When the Li<sub>Ga</sub>–H<sub>i</sub> complex in GaN (gallium nitride) (charge 0, spin 1/2, about Cs symmetry, nucleus: Ga with 4 N at 1.92 to 1.94 Å, 1.94 Å from the atom with the most spin, mean of 2 alike) is calculated with PBEsol on HSE06 geometries (remark: the isotropic part lacks core polarization), the A<sub>iso</sub>(⁶⁹Ga) is -63.6 MHz and the dipolar hyperfine coupling T(⁶⁹Ga) (A∥ = A<sub>iso</sub> + 2T) is 2.17 MHz.